Q: What does r²SCAN give for a Ga vacancy containing 2 extra H near the interface of an amorphous SiO2 film on amorphous InGaZnO4 (2.6 Å into the a-InGaZnO4 from interface 1) (remark: one site in one model; one charge is only metastable; the glass itself may hold the carrier; includes a wider rearrangement of the stack; the same calculation in HSE06 missed its lab check)?
A: The (+3/+2) charge transition level above the a-InGaZnO4 VBM is -0.05 eV, the (+2/+1) charge transition level above the a-InGaZnO4 VBM is -0.88 eV and the (0/-1) charge transition level above the a-InGaZnO4 VBM is -0.52 eV.